First-principles data

When calcite-type VBO3 is calculated with r2SCAN+U shifted to the HSE06 gap, the direct optical absorption onset E_onset at 1 μm⁻¹ is 3.14 eV, the computed absorption onset energy minus bandgap is 0.32 eV, the direct optical absorption onset E_onset at 10 μm⁻¹ is 3.50 eV, the optical absorption coefficient for vertical transitions at a wavelength of 589 nm is 0.00 per μm and the ideal solar cell efficiency η (thickness L = 0.5 μm, direct absorption) is 3.3 %.
When GaAgGe2O6 (C2/c) is calculated with r2SCAN shifted to the HSE06 gap, the direct optical absorption onset E_onset at 1 μm⁻¹ is 3.85 eV, the computed absorption onset energy minus bandgap is 1.10 eV, the direct optical absorption onset E_onset at 10 μm⁻¹ is 5.42 eV, the optical absorption coefficient for vertical transitions at a wavelength of 589 nm is 0.00 per μm and the ideal solar cell efficiency η (thickness L = 0.5 μm, direct absorption) is 1.5 %.
When ZnCO3 (Pnma) is calculated with r2SCAN shifted to the HSE06 gap, the direct optical absorption onset E_onset at 1 μm⁻¹ is 6.20 eV, the computed absorption onset energy minus bandgap is 0.31 eV, the direct optical absorption onset E_onset at 10 μm⁻¹ is 7.17 eV, the optical absorption coefficient for vertical transitions at a wavelength of 589 nm is 0.00 per μm and the ideal solar cell efficiency η (thickness L = 0.5 μm, direct absorption) is 0.0 %.
We ran r2SCAN shifted to the HSE06 gap on HgBiNaF6 (P3) and found that its direct optical absorption onset E_onset at 1 μm⁻¹ is 5.34 eV, its computed absorption onset energy minus bandgap is 0.61 eV, its direct optical absorption onset E_onset at 10 μm⁻¹ is 5.34 eV, its optical absorption coefficient for vertical transitions at a wavelength of 589 nm is 0.00 per μm and its ideal solar cell efficiency η (thickness L = 0.5 μm, direct absorption) is 0.0 %.
When Sr5BaS6 (C2/m) is calculated with r2SCAN+rVV10 shifted to the HSE06 gap, the direct optical absorption onset E_onset at 1 μm⁻¹ is 3.75 eV, the computed absorption onset energy minus bandgap is 0.39 eV, the direct optical absorption onset E_onset at 10 μm⁻¹ is 4.00 eV, the optical absorption coefficient for vertical transitions at a wavelength of 589 nm is 0.00 per μm and the ideal solar cell efficiency η (thickness L = 0.5 μm, direct absorption) is 0.3 %.
When C26H38CuN4O8 (P1) is calculated with r2SCAN+rVV10 shifted to the HSE06 gap, the direct optical absorption onset E_onset at 1 μm⁻¹ is 5.04 eV, the computed absorption onset energy minus bandgap is 0.90 eV, the direct optical absorption onset E_onset at 10 μm⁻¹ is 5.21 eV, the optical absorption coefficient for vertical transitions at a wavelength of 589 nm is 0.00 per μm and the ideal solar cell efficiency η (thickness L = 0.5 μm, direct absorption) is 0.0 %.
We ran r2SCAN shifted to the HSE06 gap on CuMgSe2O6 (C2/m) and found that its direct optical absorption onset E_onset at 1 μm⁻¹ is 3.84 eV, its computed absorption onset energy minus bandgap is 0.02 eV, its direct optical absorption onset E_onset at 10 μm⁻¹ is 3.84 eV, its optical absorption coefficient for vertical transitions at a wavelength of 589 nm is 0.00 per μm and its ideal solar cell efficiency η (thickness L = 0.5 μm, direct absorption) is 0.2 %.
We ran r2SCAN+rVV10 shifted to the HSE06 gap on C6H18I2N2 (P21/c) and found that its direct optical absorption onset E_onset at 1 μm⁻¹ is 5.58 eV, its computed absorption onset energy minus bandgap is 0.06 eV, its direct optical absorption onset E_onset at 10 μm⁻¹ is 5.79 eV, its optical absorption coefficient for vertical transitions at a wavelength of 589 nm is 0.00 per μm and its ideal solar cell efficiency η (thickness L = 0.5 μm, direct absorption) is 0.0 %.
When MnZnAc2O6 (C2/m) is calculated with r2SCAN+U shifted to the HSE06 gap, the direct optical absorption onset E_onset at 1 μm⁻¹ is 3.83 eV, the computed absorption onset energy minus bandgap is 0.68 eV, the direct optical absorption onset E_onset at 10 μm⁻¹ is 3.90 eV, the optical absorption coefficient for vertical transitions at a wavelength of 589 nm is 0.00 per μm and the ideal solar cell efficiency η (thickness L = 0.5 μm, direct absorption) is 0.2 %.
When C11H14Cl3NO6 (P21) is calculated with r2SCAN+rVV10 shifted to the HSE06 gap, the direct optical absorption onset E_onset at 1 μm⁻¹ is 5.55 eV, the computed absorption onset energy minus bandgap is 0.06 eV, the direct optical absorption onset E_onset at 10 μm⁻¹ is 5.95 eV, the optical absorption coefficient for vertical transitions at a wavelength of 589 nm is 0.00 per μm and the ideal solar cell efficiency η (thickness L = 0.5 μm, direct absorption) is 0.0 %.
When Ba2MnSi2O7 (C2/c) is calculated with r2SCAN+U shifted to the HSE06 gap, the direct optical absorption onset E_onset at 1 μm⁻¹ is 5.71 eV, the computed absorption onset energy minus bandgap is 1.08 eV, the direct optical absorption onset E_onset at 10 μm⁻¹ is 6.79 eV, the optical absorption coefficient for vertical transitions at a wavelength of 589 nm is 0.00 per μm and the ideal solar cell efficiency η (thickness L = 0.5 μm, direct absorption) is 0.0 %.
When Ag2NiCl4 (Cmmm) is calculated with r2SCAN+U shifted to the HSE06 gap, the direct optical absorption onset E_onset at 1 μm⁻¹ is 4.48 eV, the computed absorption onset energy minus bandgap is 1.54 eV, the direct optical absorption onset E_onset at 10 μm⁻¹ is 5.07 eV, the optical absorption coefficient for vertical transitions at a wavelength of 589 nm is 0.00 per μm and the ideal solar cell efficiency η (thickness L = 0.5 μm, direct absorption) is 0.6 %.